First-principles data

Ba2Sr(BO3)2 (C2/m); r2SCAN shifted to the HSE06 gap; index of refraction at 589 nm for light polarized 14° from the c-axis: 1.73; index of refraction along b at a wavelength of 589 nm: 1.78; refractive index at 589 nm for light polarized at 16° to a: 1.80
Te2I (Pnma); r2SCAN+rVV10 shifted to the HSE06 gap; refractive index at 589 nm for light polarized along a: 3.54; index of refraction along b at a wavelength of 589 nm: 6.38; c-axis refractive index at 589 nm: 5.42
Rb2MnI2Cl4 (I4/mmm); r2SCAN+U+rVV10 shifted to the HSE06 gap; n⊥c (λ = 589 nm): 2.16; c-axis refractive index at 589 nm: 3.18
nissonite (Cu2Mg2(PO4)2(OH)2·5H2O); r2SCAN+rVV10 shifted to the HSE06 gap; 589 nm index of refraction with vibration direction approximately normal to (100): 1.58; index of refraction along b at a wavelength of 589 nm: 1.62; index of refraction at 589 nm for light polarized 10° from the c-axis: 1.62; vs experiment: refractive index = 1.621 (nissonite, at 589 nm, greatest principal value)
YPSe3S (P-1); r2SCAN+rVV10 shifted to the HSE06 gap; index of refraction at 589 nm for light polarized 16° from the c-axis: 2.50; principal refractive index at 589 nm (12° from b): 2.69; refractive index at 589 nm for light polarized at 4° to a: 2.73
C15H11ClN2O3 (P-1); r2SCAN+rVV10 shifted to the HSE06 gap; principal refractive index at 589 nm (53° from b): 1.58; refractive index at 589 nm for light polarized at 26° to a: 1.79; principal refractive index at 589 nm (39° from b): 1.91
RhSbS3 (Pnma); r2SCAN shifted to the HSE06 gap; refractive index at 589 nm for light polarized along a: 4.73; index of refraction along b at a wavelength of 589 nm: 5.18; c-axis refractive index at 589 nm: 5.51
LiInAs2O7 (C2); r2SCAN shifted to the HSE06 gap; refractive index at 589 nm for light polarized at 4° to a: 1.76; index of refraction at 589 nm almost perpendicular to the ab-plane: 1.77; index of refraction along b at a wavelength of 589 nm: 1.79